compound, space group, case, theory, remark, result
clean (110) surface of IrO2, -, "etch step CH3Cl(g) → CH3 (on 1 Ir) + Cl (on 1 Ir) (CH3Cl breaking its C-Cl bond), 1.20 nm² cell", rev-vdW-DF2//r2SCAN+rVV10, not checked against measurements; its electronic state is in doubt, reaction energy (from the separated reactants to the product) -2.33 eV
gas-phase reaction ZrH2Cl⁻ → ZrHCl⁻ + H, -, -, ωB97M-V//ωB97X-D3(BJ), not checked against measurements; a ground state's spin is unsure, dissociation energy at 0 K 3.08 eV
amorphous In-Ga-Zn oxide (In:Ga:Zn = 5:1:3), -, "In atom (bonded to 5 O and 1 H; to 5 O without the defect; 1.93 Å from the defect) at an O vacancy holding one H (charge +1; as H on metal; the missing O was bonded to 3 In and 1 Zn; nearest metals Zn at 1.6 Å, In at 2.1 Å, In at 2.6 Å, Zn at 3.0 Å and In at 3.0 Å)", r2SCAN, "not checked against measurements; a learned potential made the glass; without the cell's charged background, about 0.2 eV higher per unit of positive charge; with the core hole its sign may differ", initial-state In 1s binding-energy shift (relative to its element's mean in the defect-free film) 0.19 eV; initial-state In 1s binding-energy shift (relative to the same atom without the defect) 0.15 eV
gas-phase reaction Se(nPr)2 → SeH(nPr) + propene, -, -, transition-state theory on PBE0-D3(BJ), not checked against measurements, log10 of the high-pressure rate constant in s⁻¹ (200 °C) -15.9; log10 of the high-pressure rate constant in s⁻¹ (300 °C) -10.6; log10 of the high-pressure rate constant in s⁻¹ (400 °C) -6.9
Al3Sc, Pm-3m, "silicon diffusion via vacancies, on Al's site, paired with a vacancy of Al, rich limits set by the pure elements or spontaneous vacancies, ignoring other compounds", PBEsol on r2SCAN geometries, the same calculation in r2SCAN missed its lab check; diffusion in real samples may be far faster, activation energy of diffusion with equilibrium vacancies (Al-rich) 2.47 eV; activation energy of diffusion with equilibrium vacancies (Sc-rich) 1.84 eV
BH* → B* + H* on B-precovered Mo(110) (23.2 B atoms/nm²), -, 1.12 nm² cell, r2SCAN+rVV10//rev-vdW-DF2, not checked against measurements, reaction energy (each species adsorbed separately) -0.57 eV
"fluorinated α-Al2O3(0001), θ(F) = 15.3 nm⁻²", -, "reaction Al* + 3 F* + 2 SiI4(g) → Al vacancy + AlFI2(g) + 2 SiFI3(g) at a top Al atom (originally bonded to 3 O and 3 F), 1.37 nm² cell", HSE06-D3(BJ)//r2SCAN+rVV10, r2SCAN+rVV10 missed its lab check on which materials etch, overall reaction energy per atom removed 4.26 eV
In-O bond breaking by HF2⁻(aq) in In2O3 modeled as an In(OH)2(H2O)-OIn(OH)2(H2O) cluster, -, "3 further explicit waters, etchant at 1 mol/L, a path on which the metal first binds the new group", PBE0-D3(BJ)/SMD//B3LYP-D4, "this method missed its lab check; the metal has fewer neighbors than in many solids, so may react far more easily than its film; the metal may hold too few waters; ωB97M-V's barriers on metals are below measured ones; forms with a further bridge, which can be much lower, were left out", "Gibbs energy barrier at 25 °C (largest rise from the reactants or any minimum reached first) 28.6 kJ/mol; log10 of the Eyring rate per bond in s⁻¹ (25 °C, 1 mol/L of etchant) 7.8"
the gas-phase dissociation AlH3(AsH3) → AlH2(AsH3) + H, -, -, CCSD(T)//ωB97X-D3(BJ), not checked against measurements, bond dissociation energy at 0 K 3.59 eV
aqueous [PbF2(H2O)] complex, -, "distorted trigonal pyramidal, singlet", B3LYP-D4/C-PCM with no outer waters, -, highest harmonic wavenumber 3819 cm-1
Pd3Pb, Pm-3m, r2SCAN structure, r2SCAN+SOC, -, ballistic conductance per area (across the (001) plane) 0.0922 ×10¹⁵ S/m²; ballistic conductance per area (across the (110) plane) 0.0954 ×10¹⁵ S/m²; ballistic conductance per area (across the (111) plane) 0.0967 ×10¹⁵ S/m²
zinc solute at the Σ11[1-10](113) symmetrical tilt grain boundary in face-centered cubic copper, -, "substituting for Cu 2.2 Å from the boundary plane, one solute atom per 0.85 nm²", r2SCAN, this method missed its lab check, segregation energy from a substitutional site in bulk Cu (negative if bound) -0.02 eV
"InGaZnO4 (amorphous, bare surface)", -, "N atom (bonded to 2 C and Hf) of intact adsorbed Hf(NMe2)4, coverage 0.86 per nm²", PBEsol ΔSCF on r2SCAN+rVV10 geometries, "its lab check passed, but had no case like this; one small patch, and a learned potential made the glass; partly dissociated, with a bond stretched by over 18%", "core-level N 1s binding energy (from the vacuum level of the adsorbate-free surface, calibrated to one measured line) 403.76 eV"
Ni(CH3N(CH3)CH2CHN(CH3)CH3) adsorbed on Ni-terminated δ-Ni2Si(100) (axes b < a < c), -, -, optB88-vdW//rev-vdW-DF2, the same calculation in rev-vdW-DF2 missed its lab check, "formation energy (against Ni(s), CH4(g), NH3(g) and H2(g)) 3.79 eV"
gaseous TiCl(NH2)⁺, -, "doublet, cation of: amidochlorotitanium", ωB97X-D3(BJ), -, Ti-Cl distance 2.151 Å; Ti-N distance 1.825 Å; Cl-Ti-N angle 121 degrees
neutral Sb atom interacting with a neutral Bi atom in vacuum, -, lowest electronic state found, scalar-relativistic r2SCAN, -, highest occupied orbital energy (1.5 Å apart) -4.51 eV; highest occupied orbital energy (1.6 Å apart) -4.78 eV; highest occupied orbital energy (1.8 Å apart) -5.28 eV; highest occupied orbital energy (2 Å apart) -5.70 eV; highest occupied orbital energy (2.2 Å apart) -6.00 eV; highest occupied orbital energy (2.4 Å apart) -6.05 eV